First-principles data

At the r2SCAN meta-GGA level, leucophane (NaCaBeSi2O6F) shows a net magnetization of 0.0 μB/atom. According to Boltzmann equation in PET-MAD, on a structure that the potential relaxed and DFT didn't, Ge1 Sc2 Te4 (C2/m) (temperature: 300) has an avg. phonon linewidth/frequency (300 K, BTE, ML potential) of 26.55 %. According to HSE06 hybrid DFT, Ag1 Ga1 Hg2 Se4 (I-42m) has a calculated minimum vertical gap between the valence and conduction bands of 0.56 eV. According to HSE06 hybrid DFT, Al1 In1 O3 (P6_3/mmc) has a net magnetization of 0.0 μB/atom. At the G0W0 from r2SCAN level, Be1 Mo1 (Pm-3m) shows an inelastic lifetime τ of 2 eV electrons in the G0W0 approximation of 2.4 fs, an electron IMFP at 2 eV (G0W0) of 2.0 nm, an electron IMFP at 5 eV (G0W0) of 0.8 nm, a G0W0 hole lifetime at 2 eV of 4.6 fs and a hot-hole inelastic mean free path λ_h at 2 eV from one-shot GW of 2.4 nm. At the r2SCAN meta-GGA level, Ge1 Se2 Sr1 (P2_1/c) (temperature: 300) shows a κ_L,c(300 K) from DFT (r2SCAN) + phonon BTE of 2.79 W/m·K. According to an independent-particle absorption spectrum (r2SCAN+rVV10, shifted to HSE06's gap), ilmenite-type ZnTiO3 (R-3) has a calculated absorption onset offset E_onset − E_g of 0.11 eV, a birefringence at a wavelength of 589 nm of 0.163 and a refractive index at 589 nm of 2.27. According to Boltzmann equation in r2SCAN, Be1 Cd4 Te5 (I-4) has a r2SCAN BTE coherent share of κ_lat at 300 K of 2.24 %, a lattice thermal conductivity anisotropy ratio κ_max/κ_min at 300 K (BTE, r2SCAN) of 1.14, a r2SCAN BTE phonon thermal conductivity κ_ph in the direction of poorest heat conduction at 300 K of 3.53 W/m·K, a mean fractional phonon linewidth at T = 300 K from r²SCAN Boltzmann transport calculations of 1.34 % and an average lattice thermal conductivity at 300 K (r2SCAN) of 3.87 W/m·K. According to DD-RSH-CAM with spin-orbit coupling, CaLa2S4 (I-42d) has a calculated VBM–CBM gap of 3.2 eV. As measured, CaLa2S4 (Th3P4 type, I-43d) has a band gap of 2.7 eV (powder). According to Boltzmann equation in r2SCAN, CaTi(BO3)2 (R-3) has a r2SCAN BTE coherent share of κ_lat at 300 K of 4.19 %, a lattice thermal conductivity anisotropy ratio κ_max/κ_min at 300 K (BTE, r2SCAN) of 1.68, a r2SCAN BTE phonon thermal conductivity κ_ph in the direction of poorest heat conduction at 300 K of 6.15 W/m·K, a mean fractional phonon linewidth at T = 300 K from r²SCAN Boltzmann transport calculations of 1.49 % and an average lattice thermal conductivity at 300 K (r2SCAN) of 8.93 W/m·K. At the isotropic Eliashberg theory in r2SCAN level, SrAu2Sb2 (P21/m) shows a r2SCAN superconducting transition temperature from isotropic Eliashberg theory of 1.1 K. According to Boltzmann equation in r2SCAN, with Ga's mass set to 114.8, Ga2 S3 (R-3c) (temperature: 300, mass of: Ga, mass: 114.8) has a r2SCAN Boltzmann-transport lattice thermal conductivity κ_lat at 300 K, averaged over x, y and z, with the mass of one element artificially changed of 2.57 W/m·K, a largest principal value of the r2SCAN BTE lattice thermal conductivity tensor at 300 K with the mass of one element artificially altered of 3.36 W/m·K, a minimum over directions of the lattice thermal conductivity κ_l at 300 K from r2SCAN Boltzmann transport with mass substitution on one element of 2.18 W/m·K, a lattice thermal conductivity anisotropy κ_max/κ_min at 300 K with one element's mass changed (BTE, r2SCAN) of 1.54, a r2SCAN BTE isotope-pure κ_ph at T = 300 K, averaged over directions, with one element assigned a different mass of 2.58 W/m·K and an average phonon linewidth-to-frequency ratio at 300 K from the r2SCAN Boltzmann transport equation with the mass of one element modified of 4.11 %.